First-principles data

r²SCAN predicts that ScZrFeRh [P4mm] has an atomic volume of 16 Å3/atom.
HSE gives Sr2CeThP4 [P2/m] a calculated smallest direct gap of 1.03 eV, a calculated fundamental gap including spin–orbit effects of 0.97 eV and a calculated minimum direct band gap with spin-orbit coupling of 0.99 eV.
HSE predicts that Na2TcF7 [C2/c] has a calculated smallest direct gap of 3.93 eV.
r²SCAN predicts that PuRhBi [Pnma] has a magnitude of the spin contribution to the plutonium magnetic moment in the presence of SOC of 4.62 μB and a magnitude of the spin contribution to the rhodium magnetic moment in the presence of SOC of 0.21 μB.